Q: What does r²SCAN+rVV10 give for C2/m TaAs2(20-1) on P-4m2 AlInP2(100) [zincblende (110)]?
A: The minimum interfacial distance is 2.30 Å and the interface dipole Δ is 0.69 eV.

Task: estimate the r²SCAN+rVV10 result for tetragonal AlInP2(112) [zincblende (110)] with a zircon-type HfSiO4(101) overlayer.
Answer: interface separation energy 0.81 J/m^2, minimum interfacial distance 1.85 Å and interface dipole Δ -1.12 eV